Calculated properties

the reaction Ru(Me-amd)2(CO)2* → Ru(Me-amd)(CO)2* + Me-amd* on Ru(10-15) precovered with 5.9 Si per nm², 1.69 nm² cell, Me-amd: N,N'-dimethylacetamidinate | optB88-vdW//rev-vdW-DF2 (remark: the same calculation in rev-vdW-DF2 missed its lab check on clean surfaces' barriers) | transition-state energy relative to the gas-phase reactant: -3.04 eV | ETS(covered) − ETS(clean), both relative to the gas phase: 2.43 eV